When TiAuSi2 [P4/mmm] is calculated with SevenNet-0 (machine-learned potential) (remark: doubtful: it relaxed to a cell whose proportions differ from the given one's by over 8%), the formation energy per atom is -0.3 eV/atom.
We ran LDA on TaMo3N4 [P-3m1] and found that its formation energy per atom is -1.0 eV/atom.
We ran MACE-MPA-0 (machine-learned potential) on Au3AgCu2 [P4/mmm] and found that its volume per atom is 16 Å³/atom.
When AuAlTe2 [I-42d] is calculated with PBEsol, the calculated bandgap energy is 0.2 eV.
When half-Heusler TaRhSn is calculated with PBEsol on HSE06 bands + SOC, the directionally averaged electron mobility at 300 K is 370.0 cm2/V·s, the mean electron mobility in the plane of strain at 300 K is 370.0 cm2/V·s, the out-of-plane electron mobility at 300 K under in-plane strain is 370.0 cm2/V·s, the orientation-averaged mobility of holes at 300 K is 38.98 cm2/V·s, the mean μ_p within the strained plane at T = 300 K is 38.98 cm2/V·s and the μ_h,⊥ (⊥ to strained plane, T = 300 K) is 38.98 cm2/V·s.
When OF2 [I41/amd] (at 2 GPa) is calculated with PBEsol+D3, the lowest zone-centre optic mode frequency (negative when imaginary) is 28.32 cm^-1.
When Ca2OTe [P4/nmm] is calculated with r²SCAN, the ρ is 4.026 g/cm³, the mean NN distance is 2.512 angstrom, the lattice constant a is 4.516 angstrom, the c is 9.050 angstrom and the mean distance between the Ca site and its first-shell neighbors is 2.340 angstrom.
We ran r²SCAN on Au3NbSe2Te2 [Cmm2] and found that its average electron effective mass is 0.33 mₑ.
When Pb2TeI2 [R-3m] is calculated with optB88-vdW, the volume per atom is 41 Å³/atom.
We ran HSE06 on LaIr3Ni2 [P6/mmm] and found that its calculated bandgap energy is 0.0 eV.
When Hf3NbC2N2 [P-6m2] is calculated with PBEsol, the elastic tensor component C33 is 585.2 GPa, the elastic tensor component C44 is 127.9 GPa, the VRH Poisson's ratio is 0.245, the polycrystalline longitudinal elastic wave velocity v_l is 6.305 km s⁻¹, the S-wave velocity of the polycrystalline material is 3.664 km s⁻¹ and the Debye temperature from elastic constants is 535.0 K.
When YPdP [P63/mmc] (+3% biaxial strain in the (0001) plane, other dimensions held) is calculated with r²SCAN, the mean NN distance is 2.680 angstrom, the shortest Pd nearest-neighbour distance is 2.466 angstrom and the distance from Pd to its farthest first-shell neighbor is 2.466 angstrom.
We ran MS1 on SrGaAlTe4 [P4/nbm] and found that its average electron effective mass is 0.27 mₑ.
When BaLuPd2Ga2 [P-3m1] is calculated with HSE06, the lowest zone-centre optic mode frequency (negative when imaginary) is 52.51 cm^-1.
When Ir2CoNi [I-4m2] is calculated with r²SCAN (remark: doubtful: a missing or small moment may come from starting with too little spin, or none; without LO-TO splitting), the top zone-centre optical mode is 254 cm^-1.
We ran r²SCAN on NaAg2TlCl6 [R3] and found that its average electron effective mass is 0.58 mₑ.
When AgMnInS3 [P1] (-1% biaxial strain in the (001) plane) is calculated with PBEsol, the highest zone-center phonon frequency of the computed cell is 337.5 cm^-1, the max. atomic spin moment m_s is 3.933 μ_B, the strain energy E_s is 1.119 meV/atom and the mean in-plane normal stress in the tension-positive convention is -0.798 GPa.
When Cs2POF5 [I4mm] is calculated with SevenNet-l3i5 (machine-learned potential), the lowest zone-centre optic mode frequency (negative when imaginary) is 52.78 cm^-1.
When SrCuSi [P-6m2] is calculated with PBEsol, the basal-plane resistivity due to electron-phonon scattering at 300 K is 12.94 μΩ·cm, the c-axis resistivity due to electron-phonon scattering at 300 K is 129.4 μΩ·cm, the electron-phonon coupling strength λ is 0.378 and the conduction-electron mean free path at 300 K is 7.663 nm.
We ran PBEsol on BaIn2Te4 [Cccm] and found that its calculated bandgap energy is 0.8 eV.
We ran MACE-MPA-0 (machine-learned potential) on Zr4AuCu [Cmmm] and found that its bulk elastic modulus is 118 GPa.
We ran PBEsol on Mg3BN3 [P63/m] and found that its mean long-wavelength refractive index is 2.304 and its refractive index difference n_e − n_o is -0.284.
We ran r²SCAN+rVV10 on TiHf2S2Se4 [C2] and found that its lowest zone-centre optic mode frequency (negative when imaginary) is 57.13 cm^-1.
We ran r²SCAN on LiGeSb [P63mc] and found that its calculated bandgap energy is 0.0 eV.
When Al3NAs2 [I-4m2] (at 8 GPa) is calculated with r²SCAN, the lattice constant a is 3.665 angstrom, the c is 14.74 angstrom, the ρ is 4.106 g/cm³, the mean NN distance is 2.161 angstrom, the shortest N nearest-neighbour distance is 1.983 angstrom and the distance from N to its farthest first-shell neighbor is 1.983 angstrom.
We ran vdW-DF-cx on Ga5In3N8 [P3m1] and found that its calculated bandgap energy is 0.4 eV.
We ran r²SCAN+D4 on Cu6MgAl [P-6m2] (on the lattice of Cu6ZnAl) and found that its average DOS within approximately ±0.2 eV of the Fermi level is 0.300 states/eV per atom.
When Ga4AlN2As3 [R3m] is calculated with HSE06, the volume per atom is 18 Å³/atom.
We ran r²SCAN on In4PAsSb2 [Pmm2] (-0.5% biaxial strain in the (001) plane) and found that its strain energy E_s is 0.363 meV/atom and its mean in-plane normal stress in the tension-positive convention is -0.372 GPa.
We ran PBEsol on MgPt2Zn [P4/mmm] and found that its basal-plane resistivity scaling figure of merit (ρ_0λ) is 14.21 10⁻¹⁶ Ω m², its ρλ product along [001] is 9.644 10⁻¹⁶ Ω m², its VRH Poisson's ratio is 0.314, its polycrystalline longitudinal elastic wave velocity v_l is 4.381 km s⁻¹, its S-wave velocity of the polycrystalline material is 2.280 km s⁻¹ and its Debye temperature from elastic constants is 311.3 K.
When In3Ga3SSe5 [Cm] (+1.5% biaxial strain in the (001) plane, other dimensions held) is calculated with rVV10, the lowest zone-centre optic mode frequency (negative when imaginary) is 41.92 cm^-1.
We ran PET-OMAD-S (machine-learned potential) on Mg2HgO3 [I4/mmm] and found that its volume per atom is 11 Å³/atom.